RPBE//rev-vdW-DF2 gives the reaction Ru(dmpd)2* → Ru(CH3C(CH)CHC(CH2)CH3)(dmpd)* + H* on Ru(0001) precovered with 7.5 O per nm² (1.59 nm² cell, dmpd: 2,4-dimethylpentadienyl) (remark: any barrier to entering the layer is left out) a transition-state energy relative to the gas-phase reactant of 1.99 eV.

optB88-vdW//rev-vdW-DF2 predicts that the surface reaction Mo((CH3)3CN)2Cl2(a) → Mo(CH3C(CH2)(CH3)N)((CH3)3CN)Cl2(a) + H(a) on Mo(110) with a preadsorbed Si density of 11.4 nm⁻² (1.75 nm² cell) (remark: the same calculation in rev-vdW-DF2 missed its lab check on clean surfaces' barriers; the surface itself rearranges) has a transition-state energy relative to the gas-phase reactant of -0.68 eV.